Calculated properties

crystal & space group & case & method & remark & specific surface energy [J/m^2] \\
\hline
NiTi & Pnma & (010) facet, 4.1 Å thin film & LDA & doubtful: it includes the strain energy of another functional's geometry & 2.56 \\